Q: What does HISS give for Ca2CdI6 (C2/m)?
A: The calculated band gap is 3.95 eV.

Q: What does MACE-MPA-0 (machine-learned potential) give for the Cu_Pt defect in HfPtNi4 (F-43m) (sublattice concentration 1/4)?
A: The substitution energy is 0.80 eV.

Q: What does r2SCAN give for a slab cut parallel to the (100) plane of MgSnN2 (t_film ≈ 9 Å, surface ∥ parent {10-10}_hex, Ge replacing the outermost Sn)?
A: The calculated smallest direct gap is 1.166 eV.

Task: estimate the HSE06 result for the B_Be defect in Be3ZnTe4 (P-43m) (8.33% B doping).
Answer: net spin moment of the cell 1 μB and largest spin moment on one atom 0.228 μB

Task: estimate the r2SCAN result for the neutral V_S defect in LiAg2SbS4 (I-4) (32 atoms/cell).
Answer: mean outward shift of the defect site's first shell of neighbours 0.321 Å and largest shift of a host atom 0.776 Å

Task: estimate the vdW-DF-cx result for the N_Se defect (next to 2 Pd and 1 Sn) in PdSnSe4 (C2/m) (sublattice concentration 1/24).
Answer: net spin moment of the cell 0.926 μB and largest spin moment on one atom 0.617 μB

Task: estimate the PBEsol result for BaYNO (Pca2_1) (remark: without LO-TO splitting).
Answer: highest zone-center phonon frequency 574 cm-1

Q: What does HSE06 give for CuZn2Al (Pmmn)?
A: The density of states within about 0.2 eV of the Fermi level is 0.164 states/eV per atom.